DFT results

TiSe2 (space group P63mc) (+0.8% biaxial strain in the (0001) plane) was studied in optB88-vdW, where its softest optical mode frequency at q = 0 (negative if unstable) equals 27.82 cm-1.
Within PET-OMat-S (machine-learned potential), SrAl<sub>2</sub>TiO<sub>6</sub> (space group R-3, rhombohedral) is found to have a softest optical mode frequency at q = 0 (negative if unstable) of 73.96 cm-1, a directionally averaged lattice thermal conductivity κ<sub>L</sub> at 300 K of 4.801 W/m-K, a basal-plane (⊥ c) lattice thermal conductivity at T = 300 K of 5.553 W/m-K, a κ<sub>L</sub> along the c axis at 300 K of 3.296 W/m-K and a mean phonon thermal conductivity κ<sub>ph</sub> at 300 K, excluding phonon-isotope scattering of 4.813 W/m-K.
C15 LaMg<sub>2</sub> was studied in SevenNet-0 (machine-learned potential), where its softest optical mode frequency at q = 0 (negative if unstable) equals 56.60 cm-1.
In<sub>3</sub>SiCN<sub>3</sub> (space group Pm, monoclinic) was studied in PET-OMat-S (machine-learned potential), where its softest optical mode frequency at q = 0 (negative if unstable) equals 89.27 cm-1.